Simulation summary

## BN in F-43m, C on N's site next to O on N's site, charge +1, spin 1/2, about C1 symmetry, nucleus: N with 4 B at 1.54 to 1.59 Å, 2.6 Å from the atom with the most spin
hybrid DFT (HSE06) results
net p spin on the atom (in its PAW sphere): 0.042 electrons

## amorphous SiO2 with 2.1 OSiMe3 and 2.1 OH per nm², etch step (*O)3Si(OH) + HF(g) + HF(g) → (*O)3SiF + HF(g) + H2O(g) (HF replacing OH, with a second HF as the proton's relay), at the Si that starts bonded to O at 1.60, O at 1.61, O at 1.62 and O at 1.65 Å, whose 1.62 Å bond breaks, 1.45 nm² cell
HSE06-D3(BJ)//r2SCAN+rVV10 results
remark: not checked against measurements; one patch of a glass that a learned potential made; one site of one small amorphous model
co-adsorption energy of both molecules before reaction (negative if bound): -1.01 eV
reaction energy (from the separated reactants to the separated products): -0.07 eV
reaction energy (from the separated reactants to the adsorbed products, before desorption): -0.90 eV
desorption energy of both gaseous products: 0.84 eV